When TcCo5Ga2 [I4/mmm] is calculated with r²SCAN, the calculated E_gap is 0.00 eV.
We ran r2SCAN+U on triclinic Cu23YLu24O72 [P-1, triclinic] and found that its formation enthalpy is -2.30 eV/atom.
We ran r²SCAN on the orthorhombic MoGdC2(1 0 1) surface [Pnma, orthorhombic] and found that its r²SCAN adsorption energy of H is -0.88 eV, its r²SCAN adsorption energy of OH is -2.44 eV and its E_ads(H) − E_ads(OH) (r²SCAN) is 1.56 eV.
We ran r²SCAN on Ag3Hg2In3Te8 [P-4] and found that its K_0 is 41 GPa.